formula; system; functional; remark; result
a-SiO2 with F at an areal density of 4.1 × 10¹⁴ cm⁻²; "etch step (*O)SiF3 + HF(g) + NH3(g) → *OH + NH3(g) + SiF4(g) (HF breaking the last Si-O back bond, with NH3 as the proton's relay; once the site has reacted with 1 HF), initial d(Si-F) = 1.56, 1.57, 1.57 Å and d(Si-O) = 1.61 Å at the reacting Si, 1.61 Å bond broken, cell area 1.45 nm²"; HSE06-D3(BJ)//r2SCAN+rVV10; "one edge is a state of the slab's back; one patch of a glass that a learned potential made; one site of one small amorphous model; the surface is metastable, as it has a lower form"; "calculated pre-reaction bandgap of the thin slab with surface states 7.63 eV; E_HOMO − E_vac of the slab before reaction -9.85 eV; slab LUMO energy vs. vacuum before the reaction step -2.22 eV; calculated gap between the highest occupied and lowest unoccupied levels of the thin slab, surface states included, after the step and loss of any gaseous product 7.54 eV; highest occupied orbital energy ε_HOMO of the slab relative to E_vac (post-step, any volatile product removed) -9.30 eV; lowest unoccupied orbital energy ε_LUMO of the slab relative to E_vac (post-step, any volatile product removed) -1.76 eV"
fluorinated β-Ga2O3(010), with 2.9 terminal F and 8.7 bridging F per nm²; etch step *GaF2 + HF(g) → *GaF2-F + H (on 1 F) (HF splitting its H-F bond), at a site with one Ga that starts bonded to F at 1.75, F at 1.99, O at 1.87, O at 1.87 and O at 2.05 Å, 1.37 nm² cell; HSE06-D3(BJ)//r2SCAN+rVV10; the surface is metastable, as it has a lower form; "calculated pre-reaction bandgap of the thin slab with surface states 4.51 eV; E_HOMO − E_vac of the slab before reaction -9.85 eV; slab LUMO energy vs. vacuum before the reaction step -5.34 eV"
H-terminated Si0.5Ge0.5(100)-(2×1) with one H per dimer atom; etch step (*Ge)2(*GeH)Si(OH) + H2O(g) → (*Ge)2Si(OH)2 + *GeH2 (H2O breaking the Si-Ge dimer bond), fourfold-coordinated Si, initially 1.66 Å from O and 2.39/2.39/2.46 Å from its Ge neighbors, 2.46 Å bond dissociates, 1.22 nm² simulation cell; r2SCAN+rVV10; "its k-points omit Γ, so the gap may be too wide; one random arrangement of the alloy"; "calculated pre-reaction bandgap of the thin slab with surface states 1.64 eV; calculated electronic gap of the thin slab model at the TS geometry, counting surface states 1.66 eV; calculated thin-slab band gap including surface states with the products adsorbed 1.67 eV"
clean Si(001)-2×1, with its top layer of P; neutral Sn atom on Si's site, 2.36 nm² cell; r2SCAN+rVV10; its k-points omit Γ, so the gap may be too wide; "calculated gap of the thin slab with its surface states (with Sn in the sixth atomic layer) 1.18 eV; calculated gap of the thin slab with its surface states (with Sn in the ninth atomic layer) 1.17 eV"
amorphous Si3N4 terminated with 4.3 F atoms and 4.3 NH groups per nm²; etch step (*N)3SiF + HF(g) + HF(g) → (*N)2SiF2 + *NH + HF(g) (HF breaking the Si-N back bond, with a second HF as the proton's relay), fourfold-coordinated Si, initially 1.58 Å from F and 1.73/1.77/1.80 Å from its N neighbors, 1.80 Å bond dissociates, 1.16 nm² simulation cell; HSE06-D3(BJ)//r2SCAN+rVV10; "its edge-sharing tetrahedra may be unusually reactive; one patch of a glass that a learned potential made; one site of one small amorphous model; the surface is metastable, as it has a lower form"; "calculated gap between the highest occupied and lowest unoccupied levels of the thin slab, surface states included, after the step and loss of any gaseous product 5.05 eV; highest occupied orbital energy ε_HOMO of the slab relative to E_vac (post-step, any volatile product removed) -6.97 eV; lowest unoccupied orbital energy ε_LUMO of the slab relative to E_vac (post-step, any volatile product removed) -1.92 eV"
Ge(100)-(2×1), with one H on each dimer atom; etch step (*Ge)2(*GeH)GeF + HF(g) + H2O(g) → (*Ge)2GeF2 + *GeH2 + H2O(g) (HF breaking the Ge-Ge dimer bond, with H2O as the proton's relay), 1.28 nm² cell; r2SCAN+rVV10; its k-points omit Γ, so the gap may be too wide; "calculated pre-reaction bandgap of the thin slab with surface states 1.39 eV; calculated electronic gap of the thin slab model at the TS geometry, counting surface states 1.40 eV; calculated gap between the highest occupied and lowest unoccupied levels of the thin slab, surface states included, after the step and loss of any gaseous product 1.46 eV"
clean GaN(10-10) surface; "etch step *NH2 + *NH → *N + NH3(g) (NH3 forming from NH2 and a neighbouring NH; once the site has reacted with 3 HF), 0.99 nm² slab model"; r2SCAN+rVV10; -; "calculated electronic gap of the thin slab model at the TS geometry, counting surface states 2.00 eV; calculated gap between the highest occupied and lowest unoccupied levels of the thin slab, surface states included, after the step and loss of any gaseous product 1.75 eV"
H/Si(111) at a coverage of one H on every top-layer Si atom; etch step (*Si)GeH2(OH) + HCl(g) → *SiH + GeH2Cl(OH)(g) (HCl breaking the last Ge-Si back bond), 1.15 nm² slab model; HSE06-D3(BJ)//r2SCAN+rVV10; its k-points omit Γ, so the gap may be too wide; "calculated pre-reaction bandgap of the thin slab with surface states 1.85 eV; E_HOMO − E_vac of the slab before reaction -5.58 eV; slab LUMO energy vs. vacuum before the reaction step -3.73 eV; calculated electronic gap of the thin slab model at the TS geometry, counting surface states 1.85 eV; calculated gap between the highest occupied and lowest unoccupied levels of the thin slab, surface states included, after the step and loss of any gaseous product 1.85 eV; highest occupied orbital energy ε_HOMO of the slab relative to E_vac (post-step, any volatile product removed) -5.30 eV"
4H-SiC(0001), with one H on each top Si atom; "etch step (*C)SiH3 + H(g) → *C• + SiH4(g) (H• breaking the last Si-C back bond, from the Si side; once the site has reacted with 2 H2), 0.98 nm² cell"; HSE06-D3(BJ)//r2SCAN+rVV10; on the hexagonally stacked one of this polytype's two terraces; "calculated pre-reaction bandgap of the thin slab with surface states 3.41 eV; E_HOMO − E_vac of the slab before reaction -6.41 eV; slab LUMO energy vs. vacuum before the reaction step -3.00 eV"
H-terminated Si(001)-(2×1); neutral N atom on Si's site, lateral cell size 2.36 nm²; HSE06-D3(BJ)//r2SCAN+rVV10; "includes a rearrangement of the surface; its k-points omit Γ, so the gap may be too wide"; "calculated gap of the thin slab with its surface states (with N in the sixth atomic layer) 1.21 eV; highest occupied level of the slab (with N in the sixth atomic layer, relative to vacuum) -4.98 eV; lowest unoccupied level of the slab (with N in the sixth atomic layer, relative to vacuum) -3.78 eV; calculated gap of the thin slab with its surface states (with N in the ninth atomic layer) 1.18 eV; highest occupied level of the slab (with N in the ninth atomic layer, relative to vacuum) -4.97 eV; lowest unoccupied level of the slab (with N in the ninth atomic layer, relative to vacuum) -3.79 eV"
fluorinated bixbyite In2O3(111) surface with 3.4 bridging F/nm²; etch step HBr(g) → Br (on 3 In) + H (on 1 O) (HBr splitting its H-Br bond, starting over In and O), 1.78 nm² slab model; HSE06-D3(BJ)//r2SCAN+rVV10; -; "calculated pre-reaction bandgap of the thin slab with surface states 2.70 eV; E_HOMO − E_vac of the slab before reaction -7.98 eV; slab LUMO energy vs. vacuum before the reaction step -5.27 eV; calculated thin-slab band gap including surface states with the products adsorbed 2.70 eV"
amorphous Si2N2O with 1.7 NH2, 3.4 OH and 3.4 NH per nm²; etch step (*NH)2(*O)Si(OH) + HF(g) → (*NH)(*O)SiF(OH) + *NH2 (HF breaking the Si-N back bond, with a neighbouring group of the surface as the proton's relay), at the Si that starts bonded to O at 1.62, O at 1.66, N at 1.70 and N at 1.73 Å, whose 1.70 Å bond breaks, 1.18 nm² cell; r2SCAN+rVV10; "its edge-sharing tetrahedra may be unusually reactive; one patch of a glass that a learned potential made; one site of one small amorphous model; the surface is metastable, as it has a lower form"; calculated thin-slab band gap including surface states with the products adsorbed 4.41 eV